Computed values

DFT-r2SCAN run on orthorhombic Al2In3P4As(010) slab [Imm2], film thickness 8.1 Å finished: theoretical direct band gap = 1.754 eV
N12 run on MgLaIrSi2 [I-4m2] finished: N(E) within ~0.2 eV of E_F = 0.434 states/eV per atom, G_VRH = 78.21 GPa, isotropic Young's modulus in the Voigt–Reuss–Hill (VRH) scheme = 196.6 GPa, elastic stiffness constant C11 = 197.2 GPa, elastic stiffness constant C12 = 103.8 GPa, elastic stiffness constant C13 = 95.18 GPa
DFT-r2SCAN run on tetragonal InPt2MgBa [I-4m2] finished: N(E) within ~0.4 eV of E_F = 0.456 states/eV per atom
DFT-r2SCAN run on monoclinic MoNb10(001) slab [C2/m], film thickness 12.3 Å finished: N(E) within ~0.2 eV of E_F = 1.161 states/eV per atom
DD-r2SCANH run on H4NF-III finished: theoretical electronic band gap = 11.52 eV
MACE-MPA-0 (machine-learned potential) run on hexagonal In3Au2PtY3 [P-62m] finished: volume = 23.1 Å3/atom
PBE0-1/3 run on Ge2As2Te5 [P-3m1] finished: theoretical largest energy gap near the Fermi level = 1.362 eV, theoretical energy gap between occupied and unoccupied states = 1.362 eV
PET-MAD-S 1.6 (machine-learned potential) run on monoclinic Pd2Sr2Si3Ge3 [C2] finished: transverse acoustic velocity v_T in polycrystalline form = 2.474 km/s, Debye temperature from elastic constants = 305.7 K